First-principles data

With SevenNet-0 (machine-learned potential), we obtain for rhombohedral Ag2 Ba1 Sn1 (R-3m, No. 166) a bulk elastic modulus of 36 GPa. With r2SCAN meta-GGA, we obtain for Zr4AgGa (I422) a mass density of 7.222 g/cc and a mean nearest-neighbour (NN) spacing of 2.828 Å. With OFR2, we obtain for SrYCd4 (I-4m2) (on the lattice of SrYGa4) an electronic density of states near the Fermi level (within about 0.2 eV) of 0.812 states/eV per atom. Calculations on HfTiGe2O8 (I-4) (at 4 GPa) with TPSSh yield a computed direct band gap of 3.787 eV.